First-principles data

* In [P6₃/mmc], P63/mmc before relaxation: PBEsol (remark: doubtful) mean Fermi velocity 10.37 10⁵ m/s
* Sc₂RuCo [Fm3̄m]: PBEsol mean Fermi velocity 5.357 10⁵ m/s, Drude plasma energy (mean over directions) 5.972 eV, resistivity times mean free path, ρλ (mean over directions) 8.884 10⁻¹⁶ Ω m²
* InGaAs₂ [Pmm2]: HSE06 (remark: doubtful) mean Fermi velocity 12.84 10⁵ m/s
* Re₃Ga [Fm3̄m], fixed Mn₃Ga cell: PBEsol (remark: doubtful) mean Fermi velocity 4.191 10⁵ m/s